| Formula | System | Method | Remark | Result |
|---|---|---|---|---|
| amorphous In2O3 | In atom (bonded to 5 O; 3.94 Å from the defect) at an O vacancy holding one H (charge +1; as H on metal; the missing O was bonded to 3 In; nearest metals In at 1.6 Å, In at 2.2 Å, In at 2.4 Å, In at 3.1 Å and In at 3.8 Å) | DFT-r2SCAN | such values missed their lab check, which had only other elements; a learned potential made the glass; includes a lasting rearrangement of the glass | quadrupole coupling C_Q of ¹¹⁵In 275 MHz; field-gradient asymmetry η 0.63 |
| InGaZnO4 quenched into the amorphous state at 3 K ps⁻¹ | In atom (bonded to 5 O; 3.67 Å from the defect) at interstitial H (charge +1; as a hydroxyl; nearest metals Zn at 2.4 Å, Zn at 2.5 Å, In at 2.6 Å, In at 2.8 Å and Ga at 3.3 Å) | HSE06 on r2SCAN geometries | such values missed their lab check, which had only other elements; a learned potential made the glass | quadrupole coupling C_Q of ¹¹⁵In 228 MHz |